Calculated properties

Within vdW-DF3-opt1, a (110) slab of Ti4NO in I4_1md (thickness t = 12.3 Å) (remark: doubtful: it includes the strain energy of another functional's geometry) is found to have a surface energy of 3.0 J/m2.

Within r2SCAN meta-GGA, a (10-11) slab of Mo6Cr7 in R-3m (thickness t = 4.1 Å) (remark: doubtful) is found to have a surface energy of 2.9 J/m2.

Within r2SCAN meta-GGA, a (100) slab of ScRuNiSi2 in I-4m2 (thickness t = 7.7 Å) is found to have a surface energy of 2.2 J/m2.

A (110) slab of NbRh2Al3 in P4/mmm (thickness t = 6.2 Å) was studied in DFT (PBEsol), where its surface energy equals 2.1 J/m2.